* HfSeS in P-3m1, trigonal, +1.5% biaxial strain in the (0001) plane: PBE+D3(BJ) electron band mass 0.55 m_0